Simulation summary

[PBEsol+U] ThY in No. 221: DOS within ~0.2 eV of EF = 1.548 states/eV per atom, mean Fermi velocity ⟨vF⟩ = 3.531 10⁵ m/s
[LDA] Li2LaIn in Fm-3m (remark: doubtful): DOS within ~0.2 eV of EF = 0.293 states/eV per atom, mean Fermi velocity ⟨vF⟩ = 3.666 10⁵ m/s
[GGA-PBE] dhcp Cu: DOS within ~0.2 eV of EF = 0.312 states/eV per atom
[LDA] AuNiO₂ in No. 194, +3% [11̄00] uniaxial strain: DOS within ~0.2 eV of EF = 0.597 states/eV per atom, near-EF spin polarization = 38.51 %, largest atomic spin magnetic moment = 0.414 Bohr magnetons
[GGA-PBEsol] Al3NAsSb in P3m1: DOS within ~0.2 eV of EF = 0.229 states/eV per atom
[WC] WCoPtNi in No. 47: DOS within ~0.2 eV of EF = 1.312 states/eV per atom
[r²SCAN] SnSb in No. 191, under an applied pressure of 6 GPa: DOS within ~0.2 eV of EF = 0.453 states/eV per atom, mean Fermi velocity ⟨vF⟩ = 14.75 10⁵ m/s
[r²SCAN] β-LiAl in No. 227, under an applied pressure of 12 GPa: DOS within ~0.2 eV of EF = 0.114 states/eV per atom, melting point = 1415 K [measured: LiAl (Fd-3m) at ambient pressure: melting point = 993 K]
[GGA-PBEsol] AgCo₂Sn in No. 25 (remark: doubtful): DOS within ~0.2 eV of EF = 1.315 states/eV per atom
[LDA] L12 MgAg₃: DOS within ~0.2 eV of EF = 0.277 states/eV per atom, mean Fermi velocity ⟨vF⟩ = 12.03 10⁵ m/s
[r²SCAN] ReMoS₂Se₂ in No. 187: DOS within ~0.2 eV of EF = 0.332 states/eV per atom, near-EF spin polarization = 60.62 %, largest atomic spin magnetic moment = 0.698 Bohr magnetons
[LAK] RuZr₂N₃ in No. 164, keeping the TiZr₂N₃ lattice: DOS within ~0.2 eV of EF = 0.292 states/eV per atom
[r²SCAN] B2 CoAl, +2.25% strain along [001], no Poisson relaxation: DOS within ~0.2 eV of EF = 0.380 states/eV per atom
[vdW-DF2] KBiRu2O6 in P4/mmm: DOS within ~0.2 eV of EF = 0.585 states/eV per atom
[GGA-PBEsol] InCN2 in P63/mmc (remark: doubtful): DOS within ~0.2 eV of EF = 0.230 states/eV per atom
[r²SCAN] IrRhAl₆ in No. 187, keeping the IrRhCu₆ lattice: DOS within ~0.2 eV of EF = 0.229 states/eV per atom